DFT results

* lanthanum titanium platinum silicide La2TiPt3Si4 (#115): r²SCAN Pt–Si nearest-neighbor distance 2.44 Å, Ti–Si nearest-neighbor distance 2.57 Å, La–Si nearest-neighbor distance 3.24 Å
* calcium platinum germanide Ca8Pt2Ge (#8): r²SCAN electric field gradient (EFG) V_zz at germanium nuclei 9.36 ×10²¹ V/m², Ge quadrupolar asymmetry parameter η_Q 0.40, Ge NQCC (absolute value) 44.3 MHz, highest zero-field quadrupole resonance frequency of the Ge nuclei 7.29 MHz
* sodium barium fluoride NaBa4F10 (#12): r²SCAN enthalpy of formation -3.73 eV atom⁻¹
* PdSe2S4Br2 (P-1): r²SCAN with spin–orbit coupling valence-band spin-splitting energy 0.00 meV, linear-in-k valence-band spin-splitting parameter 0.00 eV Å, spin-splitting energy ΔE (CB) 0.00 meV, spin-splitting parameter α of the conduction band 0.00 eV Å
* potassium chromium uranium selenide K2CrU2Se6 (#12): r²SCAN+rVV10 energy above the convex hull 59 meV atom⁻¹, cohesion energy 4.47 eV atom⁻¹, D_calc 5.48 g/cc, SOC-corrected formation energy -1.390 eV atom⁻¹
* barium cerium platinum arsenide BaCePt2As2 (#164): r²SCAN Ce magnetic moment 0.85 μB
* intermetallic Hf3Zr3FeSn2 (#189): r²SCAN electron occupation of the 5s subshell per tin atom 1.3, centre of gravity of the occupied Sn 5s states with respect to the Fermi energy -7.90 eV, electron occupation of the 5p subshell per tin atom 3.0, centre of gravity of the occupied Sn 5p states with respect to the Fermi energy -2.71 eV
* As4ClFrO6 (#191): r²SCAN+rVV10 electron DOS effective mass 0.53 mₑ, effective density of states for electrons at room temperature 9.8e+18 cm^-3, energy separation to the next conduction band 0.15 eV, effective mass of a hole (m*_h) 1.5 mₑ, m_dh* 4.9 mₑ, effective valence band density of states (300 K) 2.7e+20 cm^-3
* sodium silver plutonium chloride NaAg2PuCl6 (#148): r²SCAN+U electric field gradient (EFG) V_zz at sodium nuclei 0.032 ×10²¹ V/m², Na quadrupolar asymmetry parameter η_Q 0.39, Na NQCC (absolute value) 0.080 MHz, highest zero-field quadrupole resonance frequency of the Na nuclei 0.041 MHz, electric field gradient (EFG) V_zz at silver nuclei 2.75 ×10²¹ V/m², Ag quadrupolar asymmetry parameter η_Q 0.06
* iron platinum nitride Fe3PtN (#221): r²SCAN Fe–N nearest-neighbor distance 1.92 Å, Fe–Pt nearest-neighbor distance 2.72 Å
* intermetallic Cu2InSn (#38): r²SCAN density of states at the Fermi energy including spin-orbit interaction 0.30 per eV per atom
* GeNSc4Si (#63): r²SCAN enthalpy of formation -1.17 eV atom⁻¹
* cesium sodium zirconium bromide Cs2NaZrBr6 (#225): r²SCAN+rVV10 shifted to the HSE06 gap refractive index n (λ → ∞) 1.84, electronic part of the relative permittivity (ε_el) 3.38, refractive index at 589 nm 1.71, direct absorption onset at α = 1 μm⁻¹ 1.62 eV, theoretical optical absorption onset relative to E_g 0.18 eV, direct absorption onset at α = 10 μm⁻¹ 1.67 eV
* rubidium lead nickel chloride Rb2PbNiCl6 (#225): r²SCAN+U+rVV10 Ni–Cl nearest-neighbor distance 2.40 Å, Pb–Cl nearest-neighbor distance 2.80 Å, Rb–Cl nearest-neighbor distance 3.68 Å
* cesium iridium phosphide CsIrP (#129): r²SCAN+rVV10 CIELAB lightness L* 59, CIE 1976 a* coordinate 1, CIELAB b* -12, CIE 1976 a,b chroma 12
* yttrium magnesium antimonide Y6Mg5Sb (#65): r²SCAN average QTAIM charge of Y 1.06 e, average QTAIM charge of Mg -0.82 e, average QTAIM charge of Sb -2.27 e